PbLa2O2(105) surface in No. 139 / r2SCAN meta-GGA (remark: perhaps lowered by a distortion) / surface formation energy: 0.80 J m-2
V4Mo2O13 in P1 / r²SCAN+U / calculated smallest valence-to-conduction band separation at the same k-point: 0.43 eV
NbCoRu in No. 194 / r2SCAN meta-GGA / ΔHf: -0.17 eV/atom
BaZn11(001) surface in No. 141 / r2SCAN meta-GGA / surface formation energy: 1.00 J m-2
ScInS3 in No. 70 / HSE06 with spin-orbit coupling / minimum direct gap minus fundamental gap from HSE06 with spin-orbit coupling: 0.00 eV / HSE06 energy gap without minus with spin-orbit interaction: 0.00 eV
Sc2BiTe in Pbcm / r²SCAN+rVV10 / lowest E_f (antisite pair): -0.02 eV
15R-ZnS in R3m / r²SCAN+rVV10 / magnetic moment per atom: 0.00 μ_B/atom
M'-LuTaO4 in P2/c / r2SCAN meta-GGA / self-trapping energy EST for electrons: 0.54 eV / electron polaron level depth (E_CBM − ε_pol): 1.47 eV / Ta-site electron polaron level below the conduction band edge: 1.47 eV
B82-Zr2Al in P63/mmc, (10-10) surface / r²SCAN+rVV10 / workfunction: 3.60 eV
Ca3Ta2O8 in No. 88 / HSE06 hybrid DFT / magnetic moment per atom: 0.00 μ_B/atom
Dy3NSe3(100) surface in No. 62 / band alignment in G0W0 (on r²SCAN's bands) (remark: 4f levels left out) / E_vac − E_VBM at the G0W0 level: 6.04 eV / electron affinity from one-shot GW: 3.68 eV / G0W0 hole injection barrier from silicon at the most stable surface: 0.11 eV / quasiparticle barrier height min(Φe, Φh) from Si at the G_0W_0 level: 0.11 eV / ΔEc relative to Si (G₀W₀, lowest-energy surface): 0.94 eV
Pb3CoSn12Te16 in R3m / r²SCAN+rVV10 / theoretical density: 6.82 g/cc / energy above the lowest-energy combination of other phases: 39 meV atom⁻¹ / cohesive energy: 3.27 eV/atom / density of states at the Fermi level: 0.07 per eV per atom
Sr3La(CN2)2F5(010) surface in No. 8 / r²SCAN+rVV10 / surface formation energy: 0.89 J m-2
CuGe64 in No. 166, interstitial helium / DFT (PBEsol) / binding energy Eb of one inserted He atom: -0.71 eV / effective volume of one added helium atom: 0.7 Å3 / change in total magnetization of the cell upon insertion of one He atom: 0.00 Bohr magnetons
CaGaN in No. 129 / r2SCAN meta-GGA / calculated bandgap energy: 0.00 eV
ZrTiN in No. 59 / r2SCAN meta-GGA / G-modulus: 94 GPa / Young's modulus (Y): 236 GPa
Rb5TlSe4 in No. 11 / r²SCAN+rVV10 / theoretical density: 4.28 g/cc / cohesive energy: 2.85 eV/atom
YAgTe2(001) surface in No. 113 / RPBE / RPBE Ead(H2O): -0.62 eV
Co13Ni2 in P-1, (001) surface / r2SCAN meta-GGA / r²SCAN ΔE_ads(O): -0.385 eV
Mn5Ge in No. 65 / r²SCAN+rVV10 (remark: the magnetic order is undecided) / maximum local magnetic moment: 3.67 Bohr magnetons / spontaneous magnetization: 0.32 T / Fermi-level spin polarization magnitude: 9 %
Cr7IrN16 in No. 38 / r2SCAN meta-GGA / magnetic moment per atom: 0.05 μ_B/atom
1T-niobium(IV) selenide / r²SCAN+rVV10 / theoretical density: 6.30 g/cc / energy above the lowest-energy combination of other phases: 47 meV atom⁻¹ / cohesive energy: 5.02 eV/atom / density of states at the Fermi level: 0.60 per eV per atom [experiment: NbSe2 (P63/mmc): density 6.3 g/cm³]
Ca14CdZnO16 in No. 99 / the study of doping limits (r²SCAN, against HSE06's band edges) / EC − EF at the n-type doping limit: 1.75 eV / lowest Fermi level attainable by p-type doping, referenced to the VBM: 0.49 eV
K2AuSb in No. 63 / r²SCAN+rVV10 / ΔHf: -0.58 eV/atom